Computed values

Crystal & System & Theory & Remark & Result \\
\hline
LiF(100) & ligand transfer F* + CF3COOH → CF3COO* + HF, which hands CF3COO to a top Li atom (originally bonded to 5 F), 1.18 nm² cell & r²SCAN+rVV10 & - & zero-point correction to the adsorption energy before reaction 0.03 eV \\
amorphous indium-zinc oxide (1:5 In:Zn) & In atom (neighbours O at 2.11, 2.12, 2.12, 2.22 and 2.25 Å; nearest metal Zn at 3.07 Å; 3.85 Å from the defect) at an O vacancy holding one H (charge 0; as H on metal; the missing O was bonded to 1 In and 3 Zn; nearest metals Zn at 1.7 Å, Zn at 2.0 Å, Zn at 2.2 Å, In at 2.7 Å and Zn at 3.2 Å) & HSE06 on r²SCAN geometries & a learned potential made the glass & net s spin on the atom (in its PAW sphere) 0.002 electrons; net p spin on the atom (in its PAW sphere) 0.003 electrons; net d spin on the atom (in its PAW sphere) 0.001 electrons \\
H-covered InN(0001)-2×2 with N adatoms & reaction GaCl3(g) + H* → GaCl2* + HCl(g) (exchange with a surface group; the molecule's Cl atom bonds to the surface group's H atom, and the rest of the molecule stays on the surface) at a surface N adatom, 1.30 nm² cell & RPBE//r²SCAN+rVV10 & not checked against measurements & adsorption energy before reaction (negative if bound) -1.80 eV; reaction energy (from the separated reactants to the separated products) 0.59 eV \\
180-degree domain wall lying in (010) in ferroelectric Pca21 ZrO$_2$ & locally Pbca domain wall (inverted tetragonal pattern, polar layers not shifted), a and b strained by -1.5% and 0% & HSE06 on r²SCAN+rVV10 geometries & not checked against measurements & wall energy -18.6 mJ/m² \\
Zn at the Mo/TiN coincidence phase boundary, (110) plane of Mo against the N-terminated (111) plane of TiN & preferred site, area per solute 0.98 nm², surface cell ratio 14:13, relative rotation 0.8°, residual TiN strain 0.2% / -2.7% & r2SCAN & an idealized interface, with no sites tried inside the TiN & shortest Zn-Mo distance from the solute 2.68 Å; Bader charge of the Zn solute -0.20 e; Voronoi volume of the Zn solute 16.3 Å³ \\
Ir(PF$_3$)$_4$ adsorbed on N-precovered Ir(111) with 3.7 N atoms per nm² & periodic surface cell of 1.61 square nanometres & optB88-vdW//rev-vdW-DF2 & the same calculation in rev-vdW-DF2 missed its lab check on clean surfaces; an adsorbed state may be short-lived; it binds differently on the clean surface & change in adsorption energy from the clean surface (positive if weaker) 0.21 eV \\
amorphous indium gallium zinc oxide with an atomic ratio of In:Ga:Zn = 1:2:1 & O atom (bonded to 1 In and 2 Ga at 1.82 to 2.10 Å) (the highest in coupling of 3 such), quenched structure 5, no defects & LAK on r²SCAN geometries & such values missed their lab check; a learned potential made the glass & quadrupole coupling C_Q of ¹⁷O 5.08 MHz \\
A-type La$_2$O$_3$ & strontium substituting for lanthanum next to the hydrogen interstitial, C1 geometry, q = 0 & r2SCAN & - & bond length H-O (at the defect) 0.972 Å; distance H···O (to the nearest acceptor that the defect's H faces) 2.035 Å; net spin moment 0 μB \\
fluorine-terminated (101) surface of α-cristobalite SiO$_2$ with 4.9 F atoms/nm² & N atom (in C6H18N3Zr; bonded to 2 C and Zr; one of 2 alike) of reacted Zr(NMe2)4 (split into C6H18FN3Zr (with F from the slab, on O and Si) and C2H6N (on Si)), at a coverage of 0.61/nm² & r²SCAN+rVV10 & other products may be lower & shortest bond length N-C 1.44 Å; longest bond length N-C 1.45 Å; bond length N-Zr 2.01 Å; height above the adsorbate-free surface's top heavy atom 2.1 Å \\
the reaction Ru(EtCp)2* → Ru(cyclo[C(CH2CH3)CCHCHCH])(EtCp)* + H* on Ru(10-15) precovered with 5.9 NH per nm² & 1.69 nm² cell & harmonic transition-state theory on rev-vdW-DF2 & this method missed its lab check on clean surfaces' barriers; the layer rearranges into a higher form than its reference, and a lower one may exist; the search may have missed a lower arrangement of the layer; the barrier may be too low, as DFT didn't follow the whole path; may be too fast, as any rise to the separated fragments isn't counted & log10 of the reaction probability per collision from the gas (300 °C, if the layer doesn't block it) 0.0 \\
Cl loss from adsorbed NiCl$_2$ to give NiCl* and Cl* on the Al/Ni termination of NiAl(110) in the presence of preadsorbed Ni (22.4 atoms nm⁻²) & periodic surface cell of 0.94 square nanometres & optB88-vdW//rev-vdW-DF2 & this method puts whole depositions too far uphill; the surface itself rearranges; the layer rearranges into a higher form than its reference, and a lower one may exist; an adsorbed state may be short-lived; the layer rearranges into a lower form than its reference & reaction energy (each species adsorbed separately) -0.27 eV \\
γ-InSe (R3m) with Zn on 6.25% of the In sites (1.1×10²¹ cm⁻³) & bulk layered crystal, periodic array of neutral dopants, site beside 3 Se and 1 In (in its layer's lower half, along z), at the undoped r2SCAN+rVV10 lattice, site symmetry 3m, no spin-orbit coupling & LAK on r²SCAN+rVV10 geometries & the same calculation in HSE06 missed its lab check; another form is close in energy, and other methods may prefer it & computed change in the band gap (undoped host with as many holes in jellium) 0.022 eV; rise of the absorption edge (undoped host with as many holes in jellium) 0.899 eV; optical effective mass (undoped host with as many holes in jellium) 0.680 m_e; unscreened plasma energy (undoped host with as many holes in jellium) 1.47 eV \\
Mo(CH$_2$CHCHCH$_2$)$_3$* → Mo(CH$_2$CHCHCH$_2$)$_2$(CH$_2$CHCCH$_2$)* + H* on Mo(110) precovered with 11.4 O/nm² & periodic surface cell of 1.75 square nanometres & RPBE//rev-vdW-DF2 & the layer has a lower arrangement that the search missed; the barrier may be far too high, as the path may not begin at the reactant's lowest pose; the layer rearranges into a higher form than its reference, and a lower one may exist & activation barrier from the adsorbed reactant 1.57 eV \\
suspended 5-cation-layer-thick membrane cut parallel to the (011) plane of polar orthorhombic HfO$_2$ (Pmn2_1) & hkl in the 3.4 × 5.1 × 3.8 Å cell setting, NH-for-O substitution at 2 per 43 Å² on each face & PBEsol on r²SCAN+rVV10 geometries & not checked against measurements; includes the effect of the field from its faces' net charge; it may have no barrier to the lower form; only metastable & excess energy per surface area (mean of both faces, relative to the crystal and free NH3 and H2O at 0 K) 2.270 J/m²; energy relative to the bulk monoclinic (P21/c) phase and free NH3 and H2O at 0 K 730.5 meV per cation \\
the intermediate in the aqueous cleavage of the Si-O bond of Si(OH)2-O in the ring Si(OH)2O(SiH2O)4 (a cluster model of SiO2) by HO2⁻ (keeping its O-O bond) & 3 further explicit waters, etchant at 1 mol/L, associative path; at this point: adduct & ωB97M-V/SMD//B3LYP-D4 & - & Si-O Wiberg bond order (bond to the leaving group) 0.62; intrinsic atomic orbital charge on the central Si 1.84 e; intrinsic atomic orbital charge on the leaving O -1.02 e \\
the gas-phase oxidative addition RhH(PF3)3 + N2H4 → RhH(NH2)2(PF3)3 & - & PBE0-D3(BJ)//ωB97X-D3(BJ) & the same calculation in ωB97M-V missed its lab check on transition metals' reaction enthalpies; a species has a lower, rearranged form; a species is a high-lying quintet, not what would really form & reaction enthalpy at 298 K 369.0 kJ/mol \\